Within r2SCAN, TaNbMnRu (P4mm) is found to have a bulk modulus K of 253 GPa.
TaV4Fe5 (P4/mmm) was studied in r2SCAN, where its bulk modulus K equals 127 GPa.
Sr2Pt3O8 (C2/m) was studied in r2SCAN, where its bulk modulus K equals 125 GPa.
Within r2SCAN, YZr4O9 (P1) is found to have a bulk modulus K of 191 GPa.
BeZnSn2As4 (I-4) was studied in r2SCAN, where its bulk modulus K equals 65 GPa.
Within r2SCAN, PdPt2In4 (R-3m) is found to have a bulk modulus K of 104 GPa.
Within r2SCAN+U, La4Ti5Si4O22 (C2/m) is found to have a bulk modulus K of 156 GPa.
Within r2SCAN+U, CaVP2O7 (P-1) is found to have a bulk modulus K of 80 GPa.
PdCu6Ag (P4/mmm) was studied in r2SCAN, where its bulk modulus K equals 155 GPa.
Within r2SCAN, SrZnOS (Cmc21) is found to have a bulk modulus K of 66 GPa.
La2Ir5Ga2 (R-3m) was studied in r2SCAN, where its bulk modulus K equals 185 GPa.
Rb4SeS (P4/mmm) was studied in r2SCAN+rVV10, where its bulk modulus K equals 18 GPa.